{"formula": "solid Fe2(hmds)2(NHtBu)2", "case": "disordered molecular crystal modeled as ordered, space group P21/c, 2 formula units in the primitive cell", "xc": "rev-vdW-DF2", "remark": "the crystal's bond lengths may be wrong, to judge by measurements", "⟨Fe–N⟩ [Å]": 1.943, "mean bridged Fe-Fe distance [Å]": 2.448, "shortest intermolecular C···H distance [Å]": 2.73, "closest approach of hydrogen atoms in different molecules [Å]": 2.39, "closest approach of carbon atoms in different molecules [Å]": 3.62}